{"compound": "Hf₃SSe₅", "system": "atomically thin sheet", "method": "PBE", "remark": "doubtful: the cell and its end members may not have kept one structure", "energy of mixing from HfS2 and HfSe2 as such sheets [meV/atom]": -0.101}